CdNbAu2 (P4/mmm) / GGA-PBEsol / volume 17.6 Å3/atom